{"formula": "TaNbRu₆", "sg": "P4/mmm", "case": "(100) in-plane biaxial strain of +1.5%", "xc": "GGA-PBE", "density of states within about 0.2 eV of the Fermi energy [states/eV per atom]": 1.168}
{"formula": "AuIn4", "sg": "C2/m", "case": "-1.6% uniaxial strain along [010]", "xc": "GGA-PBEsol", "density of states within about 0.2 eV of the Fermi energy [states/eV per atom]": 0.399, "strain energy [meV/atom]": 0.980, "uniaxial stress (tension positive) [GPa]": -0.602}
{"formula": "NbCo₂", "sg": "Fd-3m", "xc": "r²SCAN", "density of states within about 0.2 eV of the Fermi energy [states/eV per atom]": 1.475}
{"formula": "Ta2V2CN3", "sg": "P3m1", "xc": "GGA-PBE", "density of states within about 0.2 eV of the Fermi energy [states/eV per atom]": 0.401}
{"formula": "CaF2-type nickel disilicide", "xc": "GGA-PBEsol", "density of states within about 0.2 eV of the Fermi energy [states/eV per atom]": 0.305, "average vF [10⁵ m/s]": 6.802}
{"formula": "CuSbF₄", "sg": "Cmmm", "xc": "PW91", "remark": "doubtful", "density of states within about 0.2 eV of the Fermi energy [states/eV per atom]": 0.441}
{"formula": "ZrMoN₂", "sg": "P4/mmm", "case": "at the lattice parameters of ZrHfN₂", "xc": "GGA-PBEsol", "density of states within about 0.2 eV of the Fermi energy [states/eV per atom]": 0.710, "average vF [10⁵ m/s]": 4.790, "polycrystalline shear modulus in the Voigt-Reuss-Hill approximation [GPa]": 102.8, "Hill Young's modulus EH [GPa]": 267.2, "stiffness matrix element C11 [GPa]": 351.0, "stiffness matrix element C12 [GPa]": 209.7}
{"formula": "LuAuSn", "sg": "F-43m", "case": "+1.6% uniaxial strain along [001]", "xc": "GGA-PBE", "density of states within about 0.2 eV of the Fermi energy [states/eV per atom]": 0.082, "strain energy [meV/atom]": 1.691, "uniaxial stress (tension positive) [GPa]": 1.378}
{"formula": "Ru₂RhCo", "sg": "P2/m", "case": "+1.12% shear, axes [100] and [010]", "xc": "DFT-LDA", "density of states within about 0.2 eV of the Fermi energy [states/eV per atom]": 1.124, "average vF [10⁵ m/s]": 4.624, "strain energy [meV/atom]": 1.046, "shear stress τ [GPa]": 2.398}
{"formula": "IrAuGe₂", "sg": "Pmn2₁", "xc": "SCAN", "density of states within about 0.2 eV of the Fermi energy [states/eV per atom]": 0.305}
{"formula": "TiVSi₂", "sg": "Pmmm", "xc": "rSCAN", "density of states within about 0.2 eV of the Fermi energy [states/eV per atom]": 0.643}
{"formula": "PbSi₂", "sg": "C2/m", "case": "(001) plane strained biaxially by +1.6%, remaining dimensions unchanged", "xc": "GGA-PBE", "density of states within about 0.2 eV of the Fermi energy [states/eV per atom]": 0.095, "strain energy [meV/atom]": 5.276, "mean in-plane stress (negative in compression) [GPa]": 1.922}
{"formula": "tantalum(IV) selenide", "case": "two-dimensional crystal, at the lattice parameters of MoSe₂", "xc": "GGA-PBE", "density of states within about 0.2 eV of the Fermi energy [states/eV per atom]": 0.956}
{"formula": "Hg₂Sb₂Te₅", "sg": "P-3m1", "xc": "r²SCAN+D4", "remark": "doubtful", "density of states within about 0.2 eV of the Fermi energy [states/eV per atom]": 0.194}
{"formula": "Au₂PdIn", "sg": "Pmmm", "xc": "rev-vdW-DF2", "density of states within about 0.2 eV of the Fermi energy [states/eV per atom]": 0.471, "average vF [10⁵ m/s]": 6.356}
{"formula": "Ba₂BiNbO₆", "sg": "P4/mmm", "xc": "DFT-LDA", "density of states within about 0.2 eV of the Fermi energy [states/eV per atom]": 0.113}